DFT results

* Cu1 Pm1 (Cmcm), (1 5 0) slab: r²SCAN work function φ 2.94 eV
* Be1 Ca1 O5 Y2 (P2$_{1}$/c): r²SCAN calculated minimum direct energy gap 4.00 eV
* CaSeO3 (P21): r²SCAN magnetic moment 0.00 Bohr magnetons per atom
* Be3 Fe1 (Pm$\bar{3}$m): r²SCAN largest site-resolved magnetic moment 1.85 μ_B, net magnetization 0.59 T, absolute DOS spin polarization at E$_{F}$ 57 %, energy advantage of parallel spin alignment over the best alternative arrangement 184 meV per magnetic atom
* C1 Sb1 V3 (Cmcm): r²SCAN largest site-resolved magnetic moment 0.73 μ_B, net magnetization 0.00 T, absolute DOS spin polarization at E$_{F}$ 0.00 %, energy advantage of parallel spin alignment over the best alternative arrangement -9 meV per magnetic atom
* BaCuTe2O7 (Ama2): r²SCAN magnetic moment 0.00 Bohr magnetons per atom
* Mg1 O3 Pt1 (R3c), (11$\bar{2}$0) slab: r²SCAN ionization energy 6.18 eV
* Br8 Fe7 O18 Sb10 (P$\bar{1}$): r²SCAN+U+rVV10 D$_{calc}$ 5.20 g/cm3, energy relative to competing phases -9 meV atom⁻¹
* Ba4 O5 Sr1 (I4/m): derived from diffusion Monte Carlo on cohesion (with LDA's fixed nodes) and from the RPA on formation and cohesion (on r²SCAN's orbitals) RPA underestimate of E$_{coh}$ 0.22 eV per atom
* Cu1 Pr4 S3 (I4/mmm): r²SCAN D$_{calc}$ 6.00 g/cm3, energy relative to competing phases 17 meV atom⁻¹, total density of states (TDOS) at E$_{F}$ 0.65 per eV per atom
* Ag1 Al1 Ge1 Te4 (I$\bar{4}$): r²SCAN volume per atom 31.8 A^3/atom
* FeSn2 (I4/mcm), (101) surface: r²SCAN work function φ 4.29 eV
* Mg2Al2Te2S3 (P-3m1): r²SCAN E$_{form}$ -1.16 eV per atom
* B2 Fe3 (P4/mbm): r²SCAN incompressibility 233 GPa
* L21 AgAuZn$_{2}$: r²SCAN E$_{form}$ -0.15 eV per atom
* Ti1 V5 (P$\bar{1}$), (1 1 2) slab: r²SCAN specific surface energy 2.32 J/m^2
* Li1 Mo2 O4 (Imma): PBEsol+DMFT at 600 K, paramagnetic largest DMFT instantaneous on-site magnetic moment (z component) 2.21 μ_B, maximum persistent local moment μ$_{loc}$ (one Cartesian component, paramagnetic DMFT) 1.69 μ_B, PM-phase electronic gap within DMFT 0.0 eV
* B2 TiBe: GGA-PBEsol E$_{form}$ -0.14 eV per atom
* ZnAlSbTe (R3m): r²SCAN volume per atom 29.1 A^3/atom
* Ba6 Ga4 O15 Y2 (P2/c): HSE06 calculated minimum direct energy gap 5.33 eV
* B1 Rb3 S3 (P2$_{1}$/c), (1 0 0) slab: r²SCAN+rVV10 specific surface energy 0.25 J/m^2
* KInF4 (Cmcm): r²SCAN incompressibility 41 GPa
* C$_{14}$H$_{7}$O$_{3}$N$_{2}$Cl$_{2}$F (P$\bar{1}$): r²SCAN+D4 D$_{calc}$ 1.72 g/cm3, energy relative to competing phases 345 meV atom⁻¹
* Ca1 S4 Sr3 (Cmmm): r²SCAN+rVV10 volume per atom 26.1 A^3/atom